Simulation summary

monoclinic HfSSe (space group P2₁/m, #11), isolated sheet, 1 layer / HSE06@PBE / electron affinity 4.67 eV
WMoSi4 (space group Cmmm) / PET-MAD-S 1.6 (machine-learned potential) / bulk modulus 197 GPa